compound	symmetry	theory	ΔE_f [eV atom⁻¹]
orthorhombic Cu2GaGe	Cmcm	r²SCAN	-0.03